Computed values

When the reaction O-H* + Ru(C6H6)(chd) → O-Ru(C6H6)(chd·H)* (Ru(C6H6)(chd) = (benzene)(1,3-cyclohexadiene)ruthenium) on amorphous Al2O3 with 7.2 OH per nm² (1.11 nm² cell, gas at 10 Pa) is calculated with transition-state theory on rev-vdW-DF2//r2SCAN+rVV10 (remark: this method missed its lab check on sticking probabilities; a lower path may exist; includes a surface proton's move; one patch of a glass that a learned potential made; other bonds change too; the product can fall back, so it assumes a further step that takes 1 s; the slab has a lower form), the log10 of the net rate per site in s⁻¹, ignoring competing reactions (150 °C) is -5.6, the log10 of the net rate per site in s⁻¹, ignoring competing reactions (250 °C) is -7.4, the log10 of the net rate per site in s⁻¹, ignoring competing reactions (350 °C) is -8.7 and the log10 of the net rate per site in s⁻¹, ignoring competing reactions (450 °C) is -9.6.
We ran transition-state theory on rev-vdW-DF2//r2SCAN+rVV10 on the reaction RuCp2 → C10H9Ru* + H* (by C-H scission; RuCp2 = bis(cyclopentadienyl)ruthenium) on bare W-terminated (0001) WC (0.88 nm² cell, gas at 10 Pa) (remark: this method missed its lab check on sticking probabilities; a lower, reacted state exists; the adsorbed molecule has a nearly broken bond; the saddle may be that of another motion) and found that its log10 of the net rate per site in s⁻¹, ignoring competing reactions (150 °C) is 4.2, its log10 of the net rate per site in s⁻¹, ignoring competing reactions (250 °C) is 4.2, its log10 of the net rate per site in s⁻¹, ignoring competing reactions (350 °C) is 4.1 and its log10 of the net rate per site in s⁻¹, ignoring competing reactions (450 °C) is 4.1.
When the reaction Mo(PhEt)2 → C16H19Mo* + H* (by C-H scission; Mo(PhEt)2 = bis(ethylbenzene)molybdenum) at a full inhibitor layer of aniline (bound by aniline → C6H6N* + ½ H2; 2.7 per nm²), less one molecule per cell, on pristine W(110) (1.48 nm² cell, gas at 10 Pa) is calculated with transition-state theory on rev-vdW-DF2//r2SCAN+rVV10 (remark: not checked against measurements; a structure isn't fully relaxed; assumes that the H is carried off; crowded by its periodic images; with estimated vibrations), the log10 of the net rate per site in s⁻¹, ignoring competing reactions (150 °C) is 4.2, the log10 of the net rate per site in s⁻¹, ignoring competing reactions (250 °C) is 4.1 and the log10 of the net rate per site in s⁻¹, ignoring competing reactions (350 °C) is 3.6.
When the reaction Ru(cymene)(chd) → Ru(cymene)* + chd (with further changes of bonds; Ru(cymene)(chd) = (1,3-cyclohexadiene)(p-cymene)ruthenium) on O-terminated TiN(111) with 1 ML O on the sites of the next N layer and H on 1/3 of the O atoms (0.93 nm² cell, gas at 10 Pa) is calculated with transition-state theory on r2SCAN+rVV10 (remark: this method missed its lab check on sticking probabilities; crowded by its periodic images; other bonds change too; with estimated vibrations), the log10 of the net rate per site in s⁻¹, ignoring competing reactions (150 °C) is -9.5, the log10 of the net rate per site in s⁻¹, ignoring competing reactions (250 °C) is -7.3, the log10 of the net rate per site in s⁻¹, ignoring competing reactions (350 °C) is -6.2 and the log10 of the net rate per site in s⁻¹, ignoring competing reactions (450 °C) is -5.4.
When the reaction Si-H* + GeCl4 → Si-GeCl3* + HCl on (2×1)-reconstructed Si$_{0.5}$Ge$_{0.5}$(100) with each dimer atom capped by one H (1.22 nm² cell, gas at 10 Pa) is calculated with transition-state theory on optB88-vdW//r2SCAN+rVV10 (remark: r2SCAN+rVV10 missed its lab check on sticking probabilities; one random arrangement of the alloy; other bonds change too; with estimated vibrations), the log10 of the net rate per site in s⁻¹, ignoring competing reactions (150 °C) is -11.9, the log10 of the net rate per site in s⁻¹, ignoring competing reactions (250 °C) is -9.6, the log10 of the net rate per site in s⁻¹, ignoring competing reactions (350 °C) is -7.9 and the log10 of the net rate per site in s⁻¹, ignoring competing reactions (450 °C) is -6.7.
When the reaction O-H* + Ru(tmm)(CO)3 → O-Ru(CO)3(tmm·H)* (Ru(tmm)(CO)3 = tricarbonyl(trimethylenemethane)ruthenium) at a full inhibitor layer of (tert-butyl)(dimethylamino)dimethylsilane (bound by SiMe2(tBu)(NMe2) + H* → SiC6H15* + C2H7N; 0.7 per nm²) on methylated a-SiO$_2$ (SiOCH model) with 2.8 Si-CH$_3$ and 1.4 OH per nm² (1.45 nm² cell, gas at 10 Pa) is calculated with transition-state theory on r2SCAN+rVV10 (remark: not checked against measurements; one patch of a glass that a learned potential made; the product can fall back, so it assumes a further step that takes 1 s; the slab may have a lower form; with estimated vibrations), the log10 of the net rate per site in s⁻¹, ignoring competing reactions (150 °C) is -18.3, the log10 of the net rate per site in s⁻¹, ignoring competing reactions (250 °C) is -17.5 and the log10 of the net rate per site in s⁻¹, ignoring competing reactions (350 °C) is -16.9.
We ran transition-state theory on rev-vdW-DF2//r2SCAN+rVV10 on the reaction [C4H9S]* + Ru(tmm)(CO)3 → [C4H9S]Ru(tmm)(CO)2* + CO (Ru(tmm)(CO)3 = tricarbonyl(trimethylenemethane)ruthenium) at a full inhibitor layer of butanethiol (bound by BuSH + OH* → C4H9S* + H2O; 4.1 per nm²) on amorphous MoO$_3$ slab with a surface OH density of 4.1 per nm², modeling the native oxide on molybdenum (1.46 nm² cell, gas at 10 Pa) (remark: not checked against measurements; from a constrained structure, not a true saddle; one patch of a glass that a learned potential made; with estimated vibrations) and found that its log10 of the net rate per site in s⁻¹, ignoring competing reactions (150 °C) is -21.1, its log10 of the net rate per site in s⁻¹, ignoring competing reactions (250 °C) is -17.0 and its log10 of the net rate per site in s⁻¹, ignoring competing reactions (350 °C) is -14.2.
We ran transition-state theory on optB88-vdW//r2SCAN+rVV10 on the reaction MoO2Br* + H2 → (MoO2Br·H2)* (with its H-H bond parted) on hydroxylated monoclinic ZrO2(-111), with 4.5 bridging OH per nm², carrying the product of O-H* + MoO2Br2 → O-MoO2Br* + HBr (1.33 nm² cell, gas at 10 Pa) (remark: not checked against measurements; a structure isn't fully relaxed; the product can fall back, so it assumes a further step that takes 1 s; with estimated vibrations) and found that its log10 of the net rate per site in s⁻¹, ignoring competing reactions (150 °C) is -18.1, its log10 of the net rate per site in s⁻¹, ignoring competing reactions (250 °C) is -16.8, its log10 of the net rate per site in s⁻¹, ignoring competing reactions (350 °C) is -16.0 and its log10 of the net rate per site in s⁻¹, ignoring competing reactions (450 °C) is -15.4.
When the reaction [C4H9Si]H* + Ru(EtCp)2 → [C4H9Si]Ru(EtCp)* + EtCpH (Ru(EtCp)2 = bis(ethylcyclopentadienyl)ruthenium) at a full inhibitor layer of butylsilane (bound by SiH3(nBu) → SiC4H10* + H2; 6.3 per nm²) on pristine Ru(0001) (1.57 nm² cell, gas at 10 Pa) is calculated with transition-state theory on rev-vdW-DF2//r2SCAN+rVV10 (remark: not checked against measurements; from a constrained structure, not a true saddle; the final products' energy is unknown; the reference layer relaxed to a lower form; with estimated vibrations), the log10 of the net rate per site in s⁻¹, ignoring competing reactions (150 °C) is -123.3, the log10 of the net rate per site in s⁻¹, ignoring competing reactions (250 °C) is -100.1 and the log10 of the net rate per site in s⁻¹, ignoring competing reactions (350 °C) is -84.2.
When the reaction [C6H5N]H* + Hf(NMe2)4 → [C6H5N]Hf(NMe2)3* + HNMe2 (Hf(NMe2)4 = tetrakis(dimethylamido)hafnium) at a full inhibitor layer of aniline (bound by aniline → C6H6N* + ½ H2; 3.9 per nm²), less one molecule per cell, on molybdenum (110) surface with an ordered (2×1) oxygen adlayer in three-fold hollows at half-monolayer coverage (1.82 nm² cell, gas at 10 Pa) is calculated with transition-state theory on optB88-vdW//r2SCAN+rVV10 (remark: not checked against measurements; from a constrained structure, not a true saddle; with estimated vibrations), the log10 of the net rate per site in s⁻¹, ignoring competing reactions (150 °C) is -17.0, the log10 of the net rate per site in s⁻¹, ignoring competing reactions (250 °C) is -15.2 and the log10 of the net rate per site in s⁻¹, ignoring competing reactions (350 °C) is -13.9.
When the reaction Ru(EtCp)2 → C14H17Ru* + H* (by C-H scission, and then H2O leaves to the gas; Ru(EtCp)2 = bis(ethylcyclopentadienyl)ruthenium) at a full inhibitor layer of 3-hexyne (bound by hexyne + H* → C6H11*; 2.8 per nm²), less one molecule per cell, on wurtzite-type CoO(0001) surface with a bridging OH coverage of 5.7 nm⁻² (model of the native oxide of Co) (1.40 nm² cell, gas at 10 Pa) is calculated with transition-state theory on r2SCAN+rVV10 (remark: not checked against measurements; with estimated vibrations), the log10 of the net rate per site in s⁻¹, ignoring competing reactions (150 °C) is -11.2, the log10 of the net rate per site in s⁻¹, ignoring competing reactions (250 °C) is -8.5 and the log10 of the net rate per site in s⁻¹, ignoring competing reactions (350 °C) is -6.7.
We ran transition-state theory on r2SCAN+rVV10 on the reaction B2H6 → B2H5* + H* (with further changes of bonds) on Ge(100)-(2×1):H with one H per dimer atom (1.28 nm² cell, gas at 10 Pa) (remark: this method missed its lab check on sticking probabilities; a lower path may exist; other bonds change too; the product can fall back, so it assumes a further step that takes 1 s; with estimated vibrations) and found that its log10 of the net rate per site in s⁻¹, ignoring competing reactions (150 °C) is -32.4, its log10 of the net rate per site in s⁻¹, ignoring competing reactions (250 °C) is -27.1, its log10 of the net rate per site in s⁻¹, ignoring competing reactions (350 °C) is -24.6 and its log10 of the net rate per site in s⁻¹, ignoring competing reactions (450 °C) is -22.8.